{"compound": "Ni2CuAg3", "space_group": "Amm2, #38", "method": "DFT-PBEsol", "remark": "doubtful", "density of states within about 0.4 eV of the Fermi level [states/eV per atom]": 0.772}
{"compound": "Nb2CN", "space_group": "P3m1, #156", "method": "PW91", "density of states within about 0.4 eV of the Fermi level [states/eV per atom]": 0.634}
{"compound": "rock-salt InP", "space_group": "Fm-3m, #225", "system": "C dopant on a P site, 1 of 16 replaced", "method": "DFT (r2SCAN)", "density of states within about 0.4 eV of the Fermi level [states/eV per atom]": 0.361}
{"compound": "C15 HfW2", "method": "DFT (LDA)", "density of states within about 0.4 eV of the Fermi level [states/eV per atom]": 0.466}
{"compound": "TaMoS3Se", "space_group": "P3m1", "method": "LDA (VWN)", "remark": "doubtful", "density of states within about 0.4 eV of the Fermi level [states/eV per atom]": 0.350}
{"compound": "ordered Hf0.5Ti0.5Si2", "space_group": "Amm2, #38", "system": "neutral Ti-site vacancy, supercell of 30 atoms", "method": "DFT-PBEsol", "density of states within about 0.4 eV of the Fermi level [states/eV per atom]": 0.248}
{"compound": "LaCu2Ge2", "space_group": "I4/mmm, #139", "method": "DFT (r2SCAN)", "density of states within about 0.4 eV of the Fermi level [states/eV per atom]": 0.265}
{"compound": "MnP-type PdSi", "method": "DFT (r2SCAN)", "density of states within about 0.4 eV of the Fermi level [states/eV per atom]": 0.267}
{"compound": "ordered Hf0.5Zr0.5N", "space_group": "P4/mmm, #123", "system": "C dopant on a N site (next to 2 Hf and 4 Zr), 1 of 16 replaced", "method": "DFT-PBEsol", "density of states within about 0.4 eV of the Fermi level [states/eV per atom]": 0.298}
{"compound": "BaZrAl4Si3Ge", "space_group": "Pm, #6", "method": "RPBE", "remark": "doubtful: the k-mesh, or the interpolation on it, may be too coarse", "density of states within about 0.4 eV of the Fermi level [states/eV per atom]": 0.367}
{"compound": "Ru5Ir", "space_group": "R32, #155", "system": "Pt dopant on an Ir site, 1 of 4 replaced", "method": "DFT-PBEsol", "density of states within about 0.4 eV of the Fermi level [states/eV per atom]": 0.830}
{"compound": "TiVO4", "space_group": "Cmmm, #65", "system": "neutral Ti-site vacancy, supercell of 24 atoms", "method": "DFT-PBE", "remark": "doubtful: the average over energy may be far from the value at the Fermi level itself, and can even change the other way", "density of states within about 0.4 eV of the Fermi level [states/eV per atom]": 0.043}
{"compound": "Ge2SiC", "space_group": "P-4m2, #115", "system": "neutral C-on-Si antisite defect, supercell of 32 atoms", "method": "DFT-PBEsol", "density of states within about 0.4 eV of the Fermi level [states/eV per atom]": 0.083}
{"compound": "Ag2PdH2", "space_group": "I4/mmm", "method": "DFT-PBEsol", "density of states within about 0.4 eV of the Fermi level [states/eV per atom]": 0.179}
{"compound": "ordered Zr0.5Ti0.5Si", "space_group": "Pmn21, #31", "method": "DFT (r2SCAN)", "density of states within about 0.4 eV of the Fermi level [states/eV per atom]": 0.328}
{"compound": "WIrO4", "space_group": "Cmmm, #65", "method": "DFT-PBE", "density of states within about 0.4 eV of the Fermi level [states/eV per atom]": 0.301}